(110) Hg4TeSe2S surface (I-42m, No. 121), terminated by half a layer of Se over Hg / r2SCAN+rVV10 / tensile surface stress averaged over directions 0.2 N/m
LaAl4 (I4/mmm), (101) surface, ending in half a plane of La over Al / r2SCAN / tensile surface stress averaged over directions 0.8 N/m
(001) WBiY2O8 surface (Cmmm, No. 65), terminated by half a layer of BiO2 over Y / r2SCAN / tensile surface stress averaged over directions 1.8 N/m
BaTi6O13 (P-1), (100) surface, ending in O over O and TiO / r2SCAN / tensile surface stress averaged over directions -0.5 N/m
(31-1) Ti2Zr2N3 surface (C2/m, No. 12), terminated by Ti over Zr2N3 / r2SCAN / tensile surface stress averaged over directions 3.2 N/m
(001) Os2YbSi2 surface (I4/mmm, No. 139), terminated by half a layer of Yb over Si / r2SCAN / tensile surface stress averaged over directions 0.2 N/m
(101) SnBaSb2 surface (I4/mcm, No. 140), terminated by Sb over BaSn / r2SCAN+rVV10 / tensile surface stress averaged over directions 0.4 N/m
KBaAsO4 (Pnma), (001) surface, ending in Ba over 2 O / r2SCAN / tensile surface stress averaged over directions 0.2 N/m
(110) C15 Mg2Gd surface, terminated by half a layer of Mg over GdMg / r2SCAN / tensile surface stress averaged over directions 0.3 N/m
(110) Heusler Ga2RhLi surface, terminated by Ga2RhLi over Ga2RhLi / r2SCAN / tensile surface stress averaged over directions 2.5 N/m
(10-1) Mg2Ca2As3 surface (C2/m, No. 12), terminated by Mg over CaAs2 / r2SCAN / tensile surface stress averaged over directions 0.8 N/m
Ho2FeC4 (Ibam), (010) surface, ending in Ho over C / r2SCAN / tensile surface stress averaged over directions 2.2 N/m
(100) NiTa2P surface (P21/m, No. 11), terminated by NiP over 2 Ta / r2SCAN / tensile surface stress averaged over directions 3.0 N/m
(100) SnZn5Sc6 surface (Cmmm, No. 65), terminated by SnZn5Sc6 over SnZn5Sc6 / r2SCAN / tensile surface stress averaged over directions 1.4 N/m
Hf2Au (I4/mmm), (101) surface, ending in half a plane of Au over Hf / r2SCAN / tensile surface stress averaged over directions 2.1 N/m
(110) CdCu2GeS4 surface (I-42m, No. 121), terminated by half a layer of Cu over S / r2SCAN / tensile surface stress averaged over directions 0.0 N/m
(110) CoSr2N2 surface (I4/mmm, No. 139), terminated by CoSr2N2 over CoSr2N2 / r2SCAN / tensile surface stress averaged over directions 1.1 N/m
(100) Pt3CaP surface (P4/nmm, No. 129), terminated by half a layer of CaPtP over 2 Pt / r2SCAN / tensile surface stress averaged over directions 1.9 N/m
(11-21) Ge2Sb2S5 surface (P-3m1, No. 164), terminated by half a layer of S over Sb, S and Ge / r2SCAN+rVV10 / tensile surface stress averaged over directions 0.5 N/m
PdPt2 (I4/mmm), (001) surface, ending in half a plane of Pd over Pt / r2SCAN / tensile surface stress averaged over directions 1.9 N/m
CaCuCrS3 (P21/m), (100) surface, ending in Cu over S / r2SCAN / tensile surface stress averaged over directions 0.7 N/m
(110) fluorite-type HoH2 surface, terminated by HoH2 over HoH2 / r2SCAN / tensile surface stress averaged over directions 0.6 N/m
(111) ordered Ba0.5Sr0.5Mg surface (Fm-3m, No. 225), terminated by half a layer of Sr over Mg / r2SCAN / tensile surface stress averaged over directions 0.1 N/m
Ca2FeReO6 (P21/c), (010) surface, ending in half a plane of O over half a plane of O, Ca, O, FeRe, O, Ca, 2 O, 2 O and Ca / r2SCAN / tensile surface stress averaged over directions 0.1 N/m